According to hybrid DFT (HSE06), Mg on Si's site next to interstitial O in beta-Si3N4 (P63/m) (in its lowest form at each charge) (remark: not checked against measurements) has a relaxation volume (charge -2, Fermi level at the valence band top) of 11.2 Å³, a relaxation volume (charge -2, Fermi level at the conduction band bottom) of 6.8 Å³, a slope of the formation energy with tensile biaxial strain in the (001) plane (charge -2, Fermi level at the valence band top) of -165 meV/%, a slope of the formation energy with tensile strain under uniaxial stress along [100] (charge -2, Fermi level at the valence band top, minimum over orientations) of -135 meV/% and a slope of the formation energy with tensile strain under uniaxial stress along [100] (charge -2, Fermi level at the valence band top, maximum over orientations) of 30 meV/%.
At the ωB97M-V//ωB97X-D3(BJ) level, the gas-phase electron-impact dissociative ionization RuO₂Br + e⁻ → O⁺ + RuOBr + 2e⁻ (remark: not checked against measurements; unsure, as CCSD(T) disagrees; a ground state's spin is unsure) shows a thermochemical threshold energy at 0 K of 18.41 eV.
According to transition-state theory on rev-vdW-DF2//r2SCAN+rVV10, the reaction Ga (second layer) + Si (top layer) → Ga (top layer) + Si (second layer) (direct exchange between the top two layers; the two bonded atoms swap places directly, with no adatom or vacancy to help) on bare Si(001)-2×1 surface (cell cross-section 2.36 nm² parallel to the surface) (remark: not checked against measurements; a bare dimer is flat rather than buckled in some state; its electronic state is in doubt) has a log10 of the rate constant of crossing the barrier in s⁻¹ (400 °C) of 5.8, a log10 of the rate constant of crossing the barrier in s⁻¹ (600 °C) of 7.5, a log10 of the rate constant of crossing the barrier in s⁻¹ (800 °C) of 8.6 and a log10 of the rate constant of crossing the barrier in s⁻¹ (1000 °C) of 9.4.
According to PBEsol + defect scattering theory, a B-on-Si substitution (B_Si) in ZrSi₂ (Cmcm, no. 63) (4c Si position, closest atom Si at 2.39 Å) (remark: not checked against measurements) has a residual resistivity in the dilute limit (averaged over directions) of 2.61 μΩ cm per at.%.
According to harmonic transition-state theory on optB88-vdW//rev-vdW-DF2, the reaction CH2CCHC* + O* → CHCCHC* + OH* on Ru(0001) (remark: the same calculation in rev-vdW-DF2 missed its lab check on barriers) has a log10 of the forward rate constant in s⁻¹ (200 °C, per site at unit coverages) of -2.8, a log10 of the forward rate constant in s⁻¹ (300 °C, per site at unit coverages) of 0.0, a log10 of the forward rate constant in s⁻¹ (400 °C, per site at unit coverages) of 2.0 and a log10 of the backward rate constant in s⁻¹ (300 °C, per site at unit coverages) of 3.8.
According to HSE06 ΔSCF on r2SCAN+rVV10 geometries, a Cl atom (bonded to Si of the surface; 1.7 Å above the adsorbate-free surface's top heavy atom; one of 2 alike) of reacted InCl3 (split into In (on Si) and 3 × Cl (on Si)) on clean Si(100)-p(2×2) surface with asymmetric dimers (0.85 nm⁻² coverage) (remark: not checked against measurements; other products may be lower) has a core-level Cl 2p3/2 binding-energy shift (relative to Cl bonded to In in gaseous InCl3) of -1.89 eV.
At the DFT (r2SCAN) level, the Si–Ti complex (Si_Zr–Ti_Zr) in monoclinic ZrO₂ (P2₁/c, no. 14) (C1 geometry, q = 0) (remark: the structure may be metastable in r2SCAN) shows a mean distance from Si to 3 O neighbours (for the defect's Si) of 1.650 Å and a net spin moment of 0 μB.
At the r2SCAN+rVV10 level, the reaction Br(g) → Br(surface) on initially bare Ir(111), after adsorbing 7.9 Br per nm² (0.76 nm² cell) (remark: this method missed its lab check) shows a mean reaction energy (from zero up to this coverage) of -2.89 eV.
According to HISS, an O vacancy (V_O) in hexagonal La₂O₃ (O site with La coordination number 6 and average bond distance 2.73 Å, supercell moment 0 μB for charge 0, 1 μB for charge -1) (remark: one charge is never the lowest (negative U); such values missed their lab check) has a relaxation energy (charge 0, from the geometry of charge -1) of 1.05 eV, a Huang Rhys factor (charge 0, from the geometry of charge -1) of 30, an effective phonon energy (charge 0, along the 0/-1 configuration coordinate) of 29 meV and an effective phonon energy (charge -1, along the 0/-1 configuration coordinate) of 28 meV.
According to r2SCAN+rVV10, the reaction O-SiMe2(NMe2)* + H2O + H2O → O-SiMe2(OH)* + HNMe2 + H2O (co-reactant's ligand exchange; following O-H* + SiMe2(NMe2)2 → O-SiMe2(NMe2)* + HNMe2; the grafted Si is bonded to one O of the surface) on α-cristobalite SiO2(101) with 4.9 single silanols per nm² (1.63 nm² cell) (remark: this method missed its lab check on barriers) has an activation barrier (from the adsorbed state) of 0.70 eV, a transition-state energy (relative to the separated reactants) of -0.14 eV, a reverse barrier (from the adsorbed products) of 1.12 eV and an overall barrier (largest rise from any state to a later one, desorption included) of 0.98 eV.
According to r2SCAN with HSE06 band edges, a Sb-on-Si substitution (Sb_Si) in sinoite (Si₂ON₂) (dopant-favourable growth limit, (Δμ_Sb, Δμ_Si) = (0, -1.69) eV with respect to the elements) (remark: not converged with the cell's size; an unsure finite-size correction; not checked against measurements) has a formation energy with Fermi level at valence band top (charge -3) of 19.95 eV, a formation energy with Fermi level at valence band top (charge -4) of 26.34 eV and a formation energy with Fermi level at valence band top (charge -5) of 32.97 eV.
According to transition-state theory on optB88-vdW//r2SCAN+rVV10, the reaction O-H* + MoO2Cl2 → O-MoO2Cl* + HCl at a full inhibitor layer of (dimethylamino)trimethylsilane (bound by SiMe3(NMe2) + H* → SiC3H9* + C2H7N; 2.7 per nm²), less one molecule per cell, on a-MoO₃ surface (4.1 OH nm⁻²) representing the native oxide of molybdenum (1.46 nm² slab cell, gas phase at 10 Pa) (remark: not checked against measurements; from a constrained structure, not a true saddle; one patch of a glass that a learned potential made; with estimated vibrations) has a Arrhenius activation energy of the reaction from the adsorbed state (400 °C) of 0.77 eV, a log10 of the rate constant of the reaction from the adsorbed state in s⁻¹ (400 °C) of 7.5 and a log10 of the reaction probability per collision (400 °C) of -3.1.